| Compound | Case | Method | Remark | Core-level C 1s binding-energy shift (relative to C bonded to 3 F and C in gaseous Htfac) [eV] | Initial-state part of the C 1s shift (relative to C bonded to 3 F and C in gaseous Htfac) [eV] | Final-state (screening) part of the C 1s shift (relative to C bonded to 3 F and C in gaseous Htfac) [eV] |
|---|---|---|---|---|---|---|
| trimethylsilylated α-cristobalite SiO2(101) (2.4 OSiMe3/nm², 2.4 OH/nm²) | C atom (in C5H5F3O2; bonded to 3 F and C) of reacted trifluoroacetylacetone (enol) (turned into C6H8F3O2 (with CH3 from the slab, on Si)), coverage 0.61 per nm² | r2SCAN ΔSCF on r2SCAN+rVV10 geometries | not checked against measurements; one of several forms of this termination; other products may be lower | -1.54 | -0.70 | -0.84 |